First-principles data

BaInGaF6 [P3m1]
functional: r2SCAN meta-GGA
mean onsite force constant of the barium atoms: 69 N/m
mean onsite force constant of the indium atoms: 44 N/m
mean onsite force constant of the gallium atoms: 363 N/m
mean onsite force constant of the fluorine atoms: 98 N/m

Zr₂Ni₂Sn [P4₂/mnm]
functional: r2SCAN meta-GGA
mean onsite force constant of the zirconium atoms: 137 N/m
mean onsite force constant of the nickel atoms: 104 N/m
mean onsite force constant of the tin atoms: 122 N/m

KV(HPO₃)₂ [Cmc2₁]
functional: r²SCAN+U
mean onsite force constant of the potassium atoms: 29 N/m
mean onsite force constant of the vanadium atoms: 329 N/m
mean onsite force constant of the hydrogen atoms: 165 N/m
mean onsite force constant of the phosphorus atoms: 960 N/m
mean onsite force constant of the oxygen atoms: 334 N/m

vanadium monoselenide [P6₃/mmc]
functional: r2SCAN meta-GGA
mean onsite force constant of the vanadium atoms: 117 N/m
mean onsite force constant of the selenium atoms: 141 N/m

SrMgB₂O₅ [P2₁/c]
functional: r2SCAN meta-GGA
mean onsite force constant of the strontium atoms: 119 N/m
mean onsite force constant of the magnesium atoms: 197 N/m
mean onsite force constant of the boron atoms: 638 N/m
mean onsite force constant of the oxygen atoms: 355 N/m

NdEr3S6 [P21/m]
functional: r2SCAN meta-GGA
mean onsite force constant of the neodymium atoms: 119 N/m
mean onsite force constant of the erbium atoms: 140 N/m
mean onsite force constant of the sulfur atoms: 113 N/m

hydrogen sulfide [Pbcm]
functional: r²SCAN+rVV10
mean onsite force constant of the hydrogen atoms: 141 N/m
mean onsite force constant of the sulfur atoms: 294 N/m

Rb2ThF6 [P-62m]
functional: r2SCAN meta-GGA
mean onsite force constant of the rubidium atoms: 47 N/m
mean onsite force constant of the thorium atoms: 359 N/m
mean onsite force constant of the fluorine atoms: 81 N/m

Ba2Cr3As2O2 [I4/mmm]
functional: r2SCAN meta-GGA
mean onsite force constant of the barium atoms: 100 N/m
mean onsite force constant of the chromium atoms: 136 N/m
mean onsite force constant of the arsenic atoms: 119 N/m
mean onsite force constant of the oxygen atoms: 121 N/m

Ag₂CuF₆ [P2₁/c]
functional: r2SCAN meta-GGA
mean onsite force constant of the silver atoms: 183 N/m
mean onsite force constant of the copper atoms: 260 N/m
mean onsite force constant of the fluorine atoms: 92 N/m

LiSr₂(CN₂)Br₃ [Fd3̄m]
functional: r2SCAN meta-GGA
mean onsite force constant of the lithium atoms: 16 N/m
mean onsite force constant of the strontium atoms: 86 N/m
mean onsite force constant of the carbon atoms: 887 N/m
mean onsite force constant of the nitrogen atoms: 501 N/m
mean onsite force constant of the bromine atoms: 38 N/m

La₄N₂Se₂S [C2/m]
functional: r2SCAN meta-GGA
mean onsite force constant of the lanthanum atoms: 150 N/m
mean onsite force constant of the nitrogen atoms: 152 N/m
mean onsite force constant of the selenium atoms: 56 N/m
mean onsite force constant of the sulfur atoms: 101 N/m